Calculated properties

Al2Au2Sr(100) surface (P4/nmm, No. 129), 6.7 Å film by N12 → workfunction 3.2 eV
Ga4NP2Sb(11-20) surface (P3m1, No. 156), 5.7 Å film by SOGGA → EA 4.3 eV
TlHgInCl6 (P312), neutral Li interstitial, 27-atom cell, from the pure elements by r2SCAN meta-GGA (remark: doubtful) → E_f -1.4 eV
CuAuYMg (F-43m, No. 216), nickel substituting for gold (NiAu), 1 in 8 by r2SCAN meta-GGA → unit-cell parameter a 6.740 Å, average distance from the dopant site to its 8 nearest neighbors 2.851 Å, change in average atomic volume -1.252 %
RuSrGe3(100) surface (I4mm, No. 107), 13.3 Å film by r2SCAN meta-GGA → nearest-neighbor distance averaged over all atoms 2.584 Å, extent of the slab's atomic coordinates along the surface normal 11.27 Å, closest atom–atom distance 2.373 Å
cubic antiperovskite SnCa3O, arsenic substituting for tin (AsSn), 1 in 8 by GGA-PBEsol (remark: doubtful) → net magnetic moment of the simulation cell (spin only) 0.243 μ_B, largest atomic spin magnetic moment 0.005 μ_B
Y4N3(11-20) surface (R-3m, No. 166), 3.5 Å film by r²SCAN+D3(BJ)-ATM → density of states N(E) averaged over approximately E_F ± 0.2 eV 0.574 states/eV per atom
Ge3Si3N8 (P-6, No. 174) by GGA-PBEsol → median of the optical transition energies 8.830 eV
ZnPd2Mg (I4/mmm, No. 139) by r2SCAN meta-GGA → density of states N(E) averaged over approximately E_F ± 0.4 eV 0.254 states/eV per atom
CdZn11S2Se10 (P1, No. 1), close pair by HSE06 hybrid DFT → d_min(Cd–Cd) 4.077 Å
NaLiZnTe2 (P3m1), (11-20) surface, 8.8 Å film by r2SCAN meta-GGA → EA 2.8 eV
TiHf4C5 (I4/m, No. 87) by r2SCAN meta-GGA → formation energy from the elements -1.1 eV/atom